With optB88-vdW, we obtain for orthorhombic Bi2CdIn2Mg3 (space group Fmmm, #69) (remark: doubtful: it includes the strain energy of another functional's geometry) an alloy formation enthalpy from the P4/mmm parent compounds Mg2InBi and Cd2InBi of -6.141 meV/atom.